{"compound": "V5Pd", "space_group": "Cmmm", "method": "PBEsol", "lowest optical phonon at the zone centre (negative if imaginary) [cm⁻¹]": 141.3, "electron-phonon coupling constant λ": 0.455, "electrons' mean free path at 300 K [nm]": 4.258}
{"compound": "BaAg2Sb4", "space_group": "Fddd", "method": "PBEsol", "lowest optical phonon at the zone centre (negative if imaginary) [cm⁻¹]": -30.94}
{"compound": "Y2S3", "space_group": "Fddd", "method": "PBEsol", "lowest optical phonon at the zone centre (negative if imaginary) [cm⁻¹]": 50.04}
{"compound": "3R-tantalum(IV) selenide", "system": "P = 4 GPa", "method": "rVV10", "lowest optical phonon at the zone centre (negative if imaginary) [cm⁻¹]": 137.1}
{"compound": "Mn₂FeZn", "space_group": "No. 123", "method": "HSE06", "remark": "doubtful: it relaxed to a cell whose proportions differ from the given one's by over 8%", "lowest optical phonon at the zone centre (negative if imaginary) [cm⁻¹]": 144.1}
{"compound": "TiTa₄Mo", "space_group": "No. 12", "method": "PBEsol", "lowest optical phonon at the zone centre (negative if imaginary) [cm⁻¹]": 102.8}
{"compound": "CaCu₂Sn₂", "space_group": "No. 12", "method": "PBEsol", "lowest optical phonon at the zone centre (negative if imaginary) [cm⁻¹]": 97.62}
{"compound": "CsCuSe", "space_group": "No. 63", "method": "optPBE-vdW", "lowest optical phonon at the zone centre (negative if imaginary) [cm⁻¹]": 21.72}
{"compound": "Co₂AlGe₂", "space_group": "No. 164", "method": "HSE06", "lowest optical phonon at the zone centre (negative if imaginary) [cm⁻¹]": 157.9}
{"compound": "Sn₃Si₇", "space_group": "No. 119", "system": "(001) plane strained biaxially by -1.5%, remaining dimensions unchanged", "method": "SevenNet-0 (machine-learned potential)", "lowest optical phonon at the zone centre (negative if imaginary) [cm⁻¹]": 34.63}
{"compound": "Sr₃YAl₈", "space_group": "No. 156", "method": "PBEsol", "lowest optical phonon at the zone centre (negative if imaginary) [cm⁻¹]": 96.59, "resistivity from phonons at 300 K (in the basal plane) [μΩ cm]": 32.42, "resistivity from phonons at 300 K (along c) [μΩ cm]": 30.75, "electron-phonon coupling constant λ": 0.418, "electrons' mean free path at 300 K [nm]": 5.788}
{"compound": "Z phase (TaCrN)", "method": "MACE-MPA-0 (machine-learned potential)", "lowest optical phonon at the zone centre (negative if imaginary) [cm⁻¹]": 74.67}
{"compound": "In₂AlP₂As", "space_group": "No. 119", "system": "(001) plane strained biaxially by +1.6%, remaining dimensions unchanged", "method": "GFN1-xTB (tight binding)", "lowest optical phonon at the zone centre (negative if imaginary) [cm⁻¹]": 39.98}
{"compound": "Pt3Pd2Cu", "space_group": "P-3m1", "method": "PET-OMAD-S (machine-learned potential)", "lowest optical phonon at the zone centre (negative if imaginary) [cm⁻¹]": 38.28}
{"compound": "CsLuO₂", "space_group": "No. 194", "method": "PET-OMAD-S (machine-learned potential)", "lowest optical phonon at the zone centre (negative if imaginary) [cm⁻¹]": 55.21}
{"compound": "Hf3CO2", "space_group": "Immm", "method": "MACE-MPA-0 (machine-learned potential)", "lowest optical phonon at the zone centre (negative if imaginary) [cm⁻¹]": 42.59}